crystal & space group & method & average volume per atom [Å³ per atom] \\
\hline
Ti$_{2}$MnRh$_{2}$CoAl$_{2}$ & #115 & HISS & 13 \\
AgCd$_{2}$V & P4/mmm, no. 123 & LDA & 17 \\